Calculated properties

Compound	Space group	Theory	Remark	Result
Sr2FeSbO6	I4/m	r²SCAN+U	-	net magnetization 0.00 μ_B/atom
C14H20Cl2N4O4	P-1, #2	r²SCAN+rVV10	-	number of electrons in occupied 2p states per C atom 2.7; occupied C 2p band centre relative to the VBM -5.23 eV; number of electrons in occupied 1s states per H atom 0.6; occupied H 1s band centre relative to the VBM -5.57 eV; number of electrons in occupied 2p states per O atom 4.6; occupied O 2p band centre relative to the VBM -3.95 eV
NiRh4Pt4	I4/mmm, #139	r2SCAN meta-GGA	-	average volume per atom 14.2 Å3/atom
dysprosium chloride	Cmcm, #63	r²SCAN+rVV10	-	effective hole mass for density of states calculations 2.1 m₀; effective density of states in the valence band at 300 K 7.7e+19 per cm³; energy offset between the first and second valence bands 0.18 eV
SrCo2F6	P-31m	r²SCAN+U shifted to the HSE06 gap	-	static refractive index n(0) 1.47; optical dielectric constant 2.17; refractive index n (λ = 589 nm) 1.48; static electronic birefringence 0.018; birefringence at 589 nm 0.019; Abbe coefficient 78
Fe7Rh	Im-3m, #229	r2SCAN meta-GGA	-	smallest iron–iron separation d_min 2.51 Å; nearest-neighbour bond length d(Fe–Rh) 2.51 Å
Y3ONTe2	Pnma, #62	r²SCAN shifted to the HSE06 gap	-	static refractive index n(0) 2.67; optical dielectric constant 7.11; refractive index n (λ = 589 nm) 3.11; static electronic birefringence 0.100; birefringence at 589 nm 0.683; direct-transition absorption onset at α = 1 × 10⁴ cm⁻¹ 2.04 eV
AgCd3Hf3F20	P63/m, #176	r2SCAN meta-GGA	-	mean Bader effective charge Q_B of Ag 1.33 e; mean Bader effective charge Q_B of Cd 1.57 e; mean Bader effective charge Q_B of Hf 2.94 e; mean Bader effective charge Q_B of F -0.74 e
barium vanadium sulfide	Cc, #9	r2SCAN meta-GGA	-	mean-field critical temperature 142 K; θ_CW 142 K
SbAt3Cl8	P-1	r²SCAN+rVV10	-	average volume per atom 32.0 Å3/atom
Ca2AgAu4Si3	P-4m2	r2SCAN meta-GGA	-	small-sphere absorption in water over the 400–700 nm range 22 μm²/μm³; small-sphere absorption in water over the 700–1350 nm range 7.4 μm²/μm³
CsCeSeF2	Cmcm, #63	r²SCAN+rVV10	-	ΔE_f -3.12 eV/atom
Li2SrMnCl6	R3, #146	r²SCAN+U	-	μ_0M 0.25 T
ScTi3Pd12	P4/mmm, #123	r2SCAN meta-GGA	-	mean Bader effective charge Q_B of Sc 1.66 e; mean Bader effective charge Q_B of Ti 1.59 e; mean Bader effective charge Q_B of Pd -0.53 e
Ba2ReO5(OH)	Cm, #8	r2SCAN meta-GGA	-	energy above the convex hull 0.0 meV/atom; atomisation energy per atom 5.47 eV/atom; volumetric mass density 6.35 g cm⁻³; formation energy with SOC -2.366 eV/atom
Eu2Mg3H10	C2/m, #12	r²SCAN shifted to the HSE06 gap	-	refractive index at 589 nm for light polarized at 42° to a 2.28; n(589 nm) at 21° from c 2.30; refractive index n along [010] at λ = 589 nm 2.32
ZrMn3Pt12	P4/mmm, #123	r2SCAN meta-GGA	-	mean Bader effective charge Q_B of Zr 1.95 e; mean Bader effective charge Q_B of Mn 1.12 e; mean Bader effective charge Q_B of Pt -0.44 e
AgAu2Zn5	I4/mmm, #139	r2SCAN meta-GGA	-	EFG V_zz (Ag) -3.38 ×10²¹ V/m²; electric field gradient asymmetry η at the silver nucleus 0.00
Nb2Te3S	P3m1, #156	HSE06 hybrid DFT	-	calculated VBM–CBM gap 0.00 eV
RbTl2CdF5	Immm, #71	r²SCAN + SOC	-	valence-band spin-splitting energy 0.00 meV; spin-splitting coefficient α_VB 0.00 eV Å; conduction-band spin splitting 0.00 meV; spin-splitting coefficient α_CB 0.00 eV Å
GdPd3	Pm-3m, #221	r2SCAN meta-GGA	-	bare plasma frequency ω_pl 4.52 eV; RMS Fermi velocity 7.22 ×10⁵ m/s; product of electrical resistivity ρ and carrier mean free path λ 17.7 ×10⁻¹⁶ Ω m²
U2PH2S	P-3m1	r2SCAN meta-GGA	-	ħω_p (intraband, unscreened) 0.87 eV; lowest unscreened intraband plasma energy over electric-field directions 0.37 eV; lowest plasmon excitation energy 18.05 eV; solar absorptance at zero transmittance 67 %; VLT (10 nm film) 57 %; bandwidth of hyperbolic dispersion 0.00 eV
FeCr2O8(NO2)	C2/m	r²SCAN+U+rVV10	elastically unstable	volumetric mass density 3.19 g cm⁻³
Rb2CoTiS4	Fddd, #70	HSE06 hybrid DFT	-	calculated VBM–CBM gap 2.83 eV
Ba2ZnGa4Si3	P-4m2, #115	r2SCAN meta-GGA	-	worst-axis ρ_0λ 166 ×10⁻¹⁶ Ω m²
La4AsP2S	Imma, #74	r²SCAN+rVV10	-	N_5d(E_F) of La in states/(eV·La atom) 0.37; N_4f(E_F) of La in states/(eV·La atom) 0.051; N_4s(E_F) of As in states/(eV·As atom) 0.001; N_4p(E_F) of As in states/(eV·As atom) 0.076; N_3p(E_F) of P in states/(eV·P atom) 0.058; N_3p(E_F) of S in states/(eV·S atom) 0.036
Sc2Pd6Al	R-3m, #166	r2SCAN meta-GGA	-	nearest-neighbour bond length d(Pd–Al) 2.38 Å; nearest-neighbour bond length d(Sc–Pd) 2.87 Å
Sc4SiC2Bi	P-6m2	r2SCAN meta-GGA	-	avg. Bader vol. (Sc) 10.7 Å3; avg. Bader vol. (Si) 28.3 Å3; avg. Bader vol. (C) 18.2 Å3; avg. Bader vol. (Bi) 33.5 Å3
ZrCuGa	P63/mmc	r2SCAN meta-GGA	-	EFG V_zz (Zr) -9.57 ×10²¹ V/m²; electric field gradient asymmetry η at the zirconium nucleus 0.00; unsigned quadrupole coupling constant (QCC) of Zr 40.7 MHz; highest Zr NQR frequency 12.2 MHz; EFG V_zz (Cu) 2.61 ×10²¹ V/m²; electric field gradient asymmetry η at the copper nucleus 0.00
Rb2LiCoO4	Fddd, #70	r²SCAN+U	-	energy above the convex hull 110 meV/atom; volumetric mass density 3.57 g cm⁻³
HfFe4Al	F-43m	r2SCAN meta-GGA	-	d ln M/d ln V 1.52; bulk modulus B 137 GPa
LiTlOsBr6	P-31c, #163	r²SCAN+rVV10	-	electron density-of-states effective mass 14 m₀; conduction band effective density of states N_c at 300 K 1.3e+21 per cm³; energy offset of the next same-spin conduction band 0.00 eV; effective hole mass 13 m₀; effective hole mass for density of states calculations 9.8 m₀; effective density of states in the valence band at 300 K 7.7e+20 per cm³